Computed values

At the r2SCAN+rVV10 level, BeF4Pb [P21/m] shows a density of 5.79 g/cm³, an energy above competing phases of 26 meV/atom and a cohesive energy of 4.83 eV/atom.
According to DFT-r2SCAN, CaS2Tl2 [P-3m1] has a density of 5.98 g/cm³ and a cohesive energy of 3.67 eV/atom.